DFT results

C₂MoTa [#174], using the TaNbC₂ cell parameters | HISS | calculated band gap 0.00 eV
SSe₅Sn₂Te [#8] | SCAN | calculated band gap 0.58 eV